Simulation summary

| formula | case | functional | remark | result |
|---|---|---|---|---|
| a-SiO2 with a surface OH coverage of 4.1 per nm² | reaction HexSH → C6H13S* + H* (by S-H scission, opening one of the surface's Si-O bonds; HexSH = hexanethiol), 1.45 nm² periodic slab, gas held at 10 Pa | transition-state theory on r²SCAN+rVV10 | this method missed its lab check on sticking probabilities; a lower path may exist; one patch of a glass that a learned potential made; the product can fall back, so it assumes a further step that takes 1 s; the saddle covers only part of the step; the slab has a lower form; with estimated vibrations | log10 of the net rate per site in s⁻¹, ignoring competing reactions (150 °C) -12.9; log10 of the net rate per site in s⁻¹, ignoring competing reactions (250 °C) -13.2; log10 of the net rate per site in s⁻¹, ignoring competing reactions (350 °C) -13.4; log10 of the net rate per site in s⁻¹, ignoring competing reactions (450 °C) -13.5 |
| a-Si3N4 with 4.3 NH2/nm² and 4.3 NH/nm² | reaction N-H* + Hf(NMe2)4 → N-Hf(NMe2)3* + HNMe2 (Hf(NMe2)4 = tetrakis(dimethylamido)hafnium) at a full inhibitor layer of acetylacetone (enol) (bound by Hacac + NH2* → C5H7O2* + NH3; 3.4 per nm²), less one molecule per cell,, 1.16 nm² periodic slab, gas held at 10 Pa | transition-state theory on ωB97M-V//r²SCAN+rVV10 | not checked against measurements; its edge-sharing tetrahedra may be unusually reactive; one patch of a glass that a learned potential made; the slab has a lower form; with estimated vibrations | log10 of the net rate per site in s⁻¹, ignoring competing reactions (150 °C) -19.3; log10 of the net rate per site in s⁻¹, ignoring competing reactions (250 °C) -16.9; log10 of the net rate per site in s⁻¹, ignoring competing reactions (350 °C) -15.3 |
| bare Ru(0001) | reaction [CH3S]* + Ru(EtCp)2 → EtCp* + [CH3S]Ru(EtCp) (Ru(EtCp)2 = bis(ethylcyclopentadienyl)ruthenium) at a full inhibitor layer of methanethiol (bound by MeSH → CH3S* + ½ H2; 6.3 per nm²), less one molecule per cell,, 1.57 nm² cell, gas at 10 Pa | transition-state theory on r²SCAN+rVV10 | not checked against measurements; no saddle was found; the products lie above the transition state; with estimated vibrations | log10 of the net rate per site in s⁻¹, ignoring competing reactions (150 °C) -43.1; log10 of the net rate per site in s⁻¹, ignoring competing reactions (250 °C) -34.3; log10 of the net rate per site in s⁻¹, ignoring competing reactions (350 °C) -28.3 |
| clean W(110) surface | reaction [C2H5S]* + Hf(NMe2)4 → NMe2* + [C2H5S]Hf(NMe2)3 (Hf(NMe2)4 = tetrakis(dimethylamido)hafnium) at a full inhibitor layer of diethyl sulfide (bound by Et2S → C2H5S* + C2H5*; 2.7 per nm²), less one molecule per cell,, 1.48 nm² periodic slab, gas held at 10 Pa | transition-state theory on rev-vdW-DF2//r²SCAN+rVV10 | not checked against measurements; from a constrained structure, not a true saddle; the products lie above the transition state; with estimated vibrations | log10 of the net rate per site in s⁻¹, ignoring competing reactions (150 °C) -13.5; log10 of the net rate per site in s⁻¹, ignoring competing reactions (250 °C) -12.2; log10 of the net rate per site in s⁻¹, ignoring competing reactions (350 °C) -11.3 |